- ZnSn2O5 in Cmcm: DFT (PBE) unit-cell edge length a 3.990 angstrom, unit-cell parameter b 10.49 angstrom, c lattice constant 10.42 angstrom, calculated density 5.832 g/cm3, average nearest-neighbor distance 2.034 angstrom, separation of the closest pair of atoms 1.977 angstrom
- WMoGe2Si2 in Amm2, (010) facet, 9.3 Å film: r2SCAN+SOC (remark: doubtful: it includes the strain energy of another functional's geometry) surface energy γ 2.0 J/m2
- Co2Sb in P4/nmm, (100) surface, 3.7 Å film: DFT-LDA workfunction 4.5 eV
- In3Al2AsSb4 in Cm: DFT (PBE) calculated bandgap 0.0 eV
- TaNbC2 in P4/mmm: MACE-MPA-0 (machine-learned potential) single-crystal elastic constant C44 165.3 GPa
- Hg2SSe in P3m1, (11-20) surface, 4.3 Å film: DFT (PBEsol) electron affinity χ 4.1 eV
- epsilon-TaN in P-62m: DFT (PBE) (remark: doubtful: it includes the strain energy of another functional's geometry) enthalpy of formation -1.2 eV/atom; vs measured: TaN (hexagonal): formation enthalpy -251 kJ/mol (298 K)
- WRuO4 in Cmmm, (100) surface, 10.1 Å film: DFT (PBEsol) density of states within about 0.2 eV of the Fermi energy 0.604 states/eV per atom
- CoNiCu2 in Pmmm, (110) facet, 4.1 Å film: DFT (PBEsol) surface energy γ 1.9 J/m2
- Sc2Ge2S5 in P-3m1: rev-vdW-DF2 cell volume per atom 21 Å3/atom
- AlGaN2 in P3m1, Pb_Ga defect, 1 in 9: r2SCAN meta-GGA unit-cell edge length a 3.173 angstrom, c lattice constant 5.177 angstrom, average bond length at the dopant site (4 nearest neighbors) 2.241 angstrom, atomic volume change ΔΩ/Ω0 3.432 %
- MoReS4 in Pmma, neutral Mo_Re defect, 24-atom cell, from the pure elements: PET-MAD-S 1.6 (machine-learned potential) (remark: doubtful: it includes the strain energy of another functional's geometry) defect formation energy -2.0 eV
- MgRh6As4 in P-6m2, Fe_Rh defect (4-fold site), 1 in 18: DFT (PBE) density of states within about 0.4 eV of the Fermi energy 0.491 states/eV per atom
- As4TeSe5, two-dimensional (2D) nanosheet: HSE06@PBE (remark: doubtful) ionization potential 5.4 eV
- Sr2Cl2BrI in R3m, (11-20) facet, 7.2 Å film: PBE+D3 (remark: doubtful: it includes the strain energy of another functional's geometry) surface energy γ 0.4 J/m2
- Y2HfSiO7 in Cm, (010) facet, 9.2 Å film: DFT (PBEsol) average nearest-neighbor distance 1.849 angstrom, film thickness measured between the outermost atomic centers 8.157 angstrom, separation of the closest pair of atoms 1.621 angstrom
- MoCrAl in I4mm, Si substituting for Al, 11.1% Si: DFT (PBEsol) unit-cell edge length a 3.061 angstrom, c lattice constant 8.749 angstrom, average bond length at the dopant site (14 nearest neighbors) 2.788 angstrom, atomic volume change ΔΩ/Ω0 -0.910 %
- HgTe in F-43m, (110) surface, 13.8 Å film: PET-OMat-S (machine-learned potential) surface energy γ 0.1 J/m2
- GaAlBi2 in P3m1, (11-20) facet, 8.9 Å film: DFT (PBEsol) electron affinity χ 3.9 eV
- LiIrGa2, (110) slab, about 8 Å thick: rev-vdW-DF2 density of states within about 0.2 eV of the Fermi energy 0.404 states/eV per atom
- Si3C2Sn in P3m1, (11-20) facet, 3.5 Å film: r2SCAN meta-GGA surface energy γ 0.7 J/m2
- SiGe7 in P3m1, neutral Ge-on-Si antisite, 72-atom cell, Si-rich: DFT (PBEsol) defect formation energy -0.1 eV
- L12 PtNi3, (111) facet, 10.6 Å film: r2SCAN meta-GGA spin polarization around the Fermi energy -74.66 %, largest atomic spin magnetic moment 1.018 μ_B
- PbCdSSe in R3m, neutral Va_Se defect, 28-atom cell: HSE06@PBE calculated largest spacing between adjacent energy levels near the Fermi level 0.954 eV, calculated HOMO-LUMO energy gap ΔEHL 0.954 eV
- Cs2NaScF6 in Fm-3m, (110) facet, 6.1 Å film: DFT-LDA electron affinity χ 2.0 eV
- Ge2SbAuTe5 in P3m1, (11-20) facet, 6.3 Å film: PET-OMAD-S (machine-learned potential) surface energy γ 0.4 J/m2
- SiGe5 in I-4m2: DFT-LDA enthalpy of formation 0.0 eV/atom
- Ga3PSb2 in Imm2, (010) surface, 6.3 Å film: DFT (PBE) surface energy γ 0.5 J/m2
- Bi2O2Se in I4/mmm, (101) facet, 11.2 Å film: DFT (PBE) electron affinity χ 3.2 eV
- Hf2TiS6 in C2/m, sheet, 2 layers: PBE+D3(BJ) ionization potential 6.1 eV
- Al3GaP4 in P-43m: GFN1-xTB (tight binding) cell volume per atom 22 Å3/atom
- AlCu in P-6m2, neutral Va_Al defect, 36-atom cell: DFT (PBE) (remark: doubtful) density of states within about 0.4 eV of the Fermi energy 0.228 states/eV per atom